Computed values

We ran r2SCAN+rVV10 with HSE06 band edges on a selenium-on-zinc antisite defect in MgZnSe2 [#115] and found that its transition level above valence band (+2/+1) is 0.35 eV, its transition level below conduction band (+2/+1) is 2.59 eV, its transition level above valence band (+1/0) is 0.79 eV, its transition level below conduction band (+1/0) is 2.15 eV, its transition level above valence band (0/-1) is 1.90 eV and its transition level below conduction band (0/-1) is 1.04 eV.
We ran r2SCAN+rVV10 with HSE06 band edges on a substitutional fluorine impurity at the tellurium site in zinc-blende MgTe and found that its transition level above valence band (+1/0) is 2.33 eV, its transition level below conduction band (+1/0) is 1.00 eV, its transition level above valence band (0/-1) is 2.39 eV and its transition level below conduction band (0/-1) is 0.94 eV.
We ran r2SCAN with HSE06 band edges on Cl on O's site in Te2O5 [P21] (site 2a at 0.12 0.35 0.49) and found that its transition level above valence band (+1/-1) is 2.59 eV and its transition level below conduction band (+1/-1) is 0.58 eV.
We ran HSE06 on Li vacancy in LiAsSe2 [Cc] (remark: further charges may be stable) and found that its transition level above valence band (+1/0) is 0.22 eV, its transition level below conduction band (+1/0) is 1.07 eV, its transition level above valence band (0/-1) is 0.31 eV and its transition level below conduction band (0/-1) is 0.98 eV.
When a silicon-on-magnesium antisite defect in CaMgSi2O6 [#15] is calculated with r2SCAN with HSE06 band edges (remark: further charges may be stable), the transition level above valence band (+2/+1) is 4.67 eV, the transition level below conduction band (+2/+1) is 1.84 eV, the transition level above valence band (+1/0) is 4.72 eV and the transition level below conduction band (+1/0) is 1.78 eV.
When a substitutional iron impurity at the calcium site in CaB4S7 [#31] is calculated with r2SCAN with HSE06 band edges, the transition level above valence band (+1/0) is 0.50 eV, the transition level below conduction band (+1/0) is 3.27 eV, the transition level above valence band (0/-1) is 2.47 eV and the transition level below conduction band (0/-1) is 1.30 eV.
We ran HSE06 on a substitutional silicon impurity at the aluminum site in ScAlCO [#186] and found that its transition level above valence band (+1/0) is 2.15 eV and its transition level below conduction band (+1/0) is 0.02 eV.
When a substitutional aluminum impurity at the zinc site in AgCuZnSnTe4 [#82] is calculated with r2SCAN+rVV10 with HSE06 band edges, the transition level above valence band (+1/0) is 0.43 eV and the transition level below conduction band (+1/0) is 0.01 eV.
When a substitutional nitrogen impurity at the oxygen site in Ba4Zr3O10 [#139] (Wyckoff 4c, x = 0, y = 0.5, z = 0) is calculated with HSE06 (remark: further charges may be stable), the transition level above valence band (+3/+2) is 1.27 eV, the transition level below conduction band (+3/+2) is 3.42 eV, the transition level above valence band (+2/0) is 1.66 eV, the transition level below conduction band (+2/0) is 3.03 eV, the transition level above valence band (0/-1) is 1.92 eV and the transition level below conduction band (0/-1) is 2.77 eV.
We ran r2SCAN with HSE06 band edges on a substitutional fluorine impurity at the oxygen site in monoclinic Ba2TiO4 (Wyckoff position 4e at (0.28, 0.01, 0.57)) (remark: further charges may be stable) and found that its transition level above valence band (+1/0) is 4.57 eV, its transition level below conduction band (+1/0) is 1.17 eV, its transition level above valence band (0/-1) is 5.12 eV and its transition level below conduction band (0/-1) is 0.61 eV.
When a substitutional promethium impurity at the silver site in AgInTeSe [#9] is calculated with HSE06 (remark: further charges may be stable; 4f levels left out), the transition level above valence band (+2/+1) is 0.88 eV, the transition level below conduction band (+2/+1) is 0.04 eV, the transition level above valence band (+1/0) is 0.91 eV and the transition level below conduction band (+1/0) is 0.01 eV.
We ran HSE06 on a scandium-on-cadmium antisite defect in spinel CdSc2Se4 and found that its transition level above valence band (+1/0) is 1.34 eV and its transition level below conduction band (+1/0) is 0.01 eV.
We ran HSE06 on a hydrogen interstitial defect in Bi2AsS2 [#12] and found that its transition level above valence band (+1/0) is 0.68 eV and its transition level below conduction band (+1/0) is 0.00 eV.
When a substitutional lithium impurity at the strontium site in Sr7Hf(BO3)6 [#148] (frac. coords [0.04, 0.46, 0.32], Wyckoff symbol 18f) is calculated with r2SCAN with HSE06 band edges (remark: further charges may be stable), the transition level above valence band (0/-1) is 1.76 eV and the transition level below conduction band (0/-1) is 4.37 eV.
When a scandium–strontium defect pair (Sc_Hf–Sr_Hf) in HfZrO4 [#7] (ordered alloy) is calculated with HSE06 (remark: the host may rearrange around Sc_Hf–Sr_Hf(+2); the host may rearrange around Sc_Hf–Sr_Hf(+1)), the transition level above valence band (+2/+1) is 0.40 eV and the transition level below conduction band (+2/+1) is 5.18 eV.
We ran HSE06 on a barium vacancy defect in BaZn(CO3)F2 [#176] (remark: further charges may be stable) and found that its transition level above valence band (+1/-2) is 0.80 eV and its transition level below conduction band (+1/-2) is 6.35 eV.